Simulation summary

crystal & method & remark & E_A − E_V [eV] \\
\hline
Cu2O doped to 10^19.9 cm⁻³ with magnesium, grown at 700 °C in 10^−2 bar of hydrogen with the anion chemical potential a fraction 0.6 of the way from the anion-poor to the anion-rich limit, and subsequently annealed at 600 °C & our DFT code (r2SCAN) & hydrogen from H2 or its compound with the anion, whichever gives it the lower chemical potential & 0.145 \\
c-GaN:Mg ([Mg] = 10^15.5 cm⁻³, growth temperature 750 °C, anion share 1) & VASP (PBEsol) & - & 0.127 \\